Calculated properties

DFT-PBE run on In2O (Pn-3m) finished: atomic volume = 22.4 Å³ per atom
PBE0@PBE run on GeSiO4 (C2), at 9 GPa finished: theoretical bandgap energy = 7.07 eV
rVV10 run on Al2ScInN4 (P3m1, trigonal), under biaxial strain of -1% in the (10-10) plane finished: theoretical Eg^dir = 1.523 eV
DFT-PBEsol run on TiO2-II (Pbcn, orthorhombic), +1.6% [001] uniaxial strain, lateral dimensions fixed (remark: doubtful) finished: electron effective mass = 1.86 mₑ; vs experiment: unstrained TiO2 (anatase, I41/amd): electron mass = 1 m_e (single crystal)